Computed values

Q: What does EAM (force field) give for CuNi₂ (space group No. 164) (biaxially strained by +1.5% in the (0001) plane)?
A: The volume per atom is 11 Å³ per atom.